Calculated properties

When the reaction H2O(g) → OH* + H* (dissociative adsorption) at the two atoms of the upper terrace's last dimer (bare Si and bare Si) on otherwise H-saturated Si(001)(2×1) containing rebonded SB steps (in-plane supercell area 4.73 nm²) is calculated with transition-state theory on HSE06-D3(BJ)//r²SCAN+rVV10 with a CCSD(T) cluster correction (remark: r2SCAN+rVV10 missed its lab check on barriers), the log10 of the reaction rate per free site in s⁻¹ from the gas at 1 Torr and 400 °C is 3.8, the log10 of the reaction rate per free site in s⁻¹ from the gas at 1 Torr and 600 °C is 3.5, the log10 of the reaction rate per free site in s⁻¹ from the gas at 1 Torr and 800 °C is 3.3, the log10 of the reaction rate per free site in s⁻¹ from the gas at 1 Torr and 1000 °C is 3.2, the log10 of the rate coefficient in s⁻¹ for crossing the barrier out of the adsorbed state at 400 °C is 11.3 and the log10 of the rate coefficient in s⁻¹ for crossing the barrier out of the adsorbed state at 600 °C is 11.5.